Crystal & Symmetry & Functional & Result \\
\hline
Hg4Se3Te & Pmm2 & DFT (r2SCAN) & shear modulus (Hill average) 13.33 GPa; Young's modulus (Hill average) 36.54 GPa; Poisson's ratio (Hill average) 0.370; longitudinal speed of sound in a polycrystal 2.883 km/s; transverse speed of sound in a polycrystal 1.308 km/s; elastic Debye temperature 139.6 K \\
cubic SnS$_2$ & Fd$\bar{3}$m, #227 & PBE+D3(BJ) & shear modulus (Hill average) 28.07 GPa; Young's modulus (Hill average) 68.94 GPa; elastic constant C11 67.76 GPa; elastic constant C12 29.45 GPa; elastic constant C44 36.27 GPa \\